Simulation summary

r2SCAN meta-GGA predicts that Mg2PdGa2 intermetallic (C2/m) has a reflectance (450 nm) of 58 %, a reflectance (550 nm) of 63 %, a reflectance (633 nm) of 69 % and a reflectance (650 nm) of 70 %.
r2SCAN meta-GGA gives Co2NiAl4 (R-3m) a reflectance (450 nm) of 39 %, a reflectance (550 nm) of 49 %, a reflectance (633 nm) of 56 % and a reflectance (650 nm) of 58 %.
r2SCAN+rVV10 predicts that the cesium calcium ytterbium phosphide Cs2CaYbP2 (P-4m2) has a reflectance (450 nm) of 27 %, a reflectance (550 nm) of 22 %, a reflectance (633 nm) of 18 % and a reflectance (650 nm) of 18 %.
r2SCAN meta-GGA predicts that the lanthanum platinum germanide La5Pt2Ge5 (C2/m) has a reflectance (450 nm) of 46 %, a reflectance (550 nm) of 47 %, a reflectance (633 nm) of 46 % and a reflectance (650 nm) of 47 %.
r2SCAN meta-GGA predicts that BaMgPdAg intermetallic (R3m) has a reflectance (450 nm) of 49 %, a reflectance (550 nm) of 56 %, a reflectance (633 nm) of 62 % and a reflectance (650 nm) of 63 %.
r2SCAN meta-GGA predicts that the calcium zinc phosphide Ca3Zn2P4 (C2/m) has a reflectance (450 nm) of 39 %, a reflectance (550 nm) of 34 %, a reflectance (633 nm) of 32 % and a reflectance (650 nm) of 31 %.
r2SCAN meta-GGA predicts that Sc2IrPt intermetallic (Fm-3m) has a reflectance (450 nm) of 24 %, a reflectance (550 nm) of 48 %, a reflectance (633 nm) of 66 % and a reflectance (650 nm) of 68 %.
r2SCAN meta-GGA predicts that BaCa2Au2 intermetallic (I4/mmm) has a reflectance (450 nm) of 66 %, a reflectance (550 nm) of 77 %, a reflectance (633 nm) of 72 % and a reflectance (650 nm) of 73 %.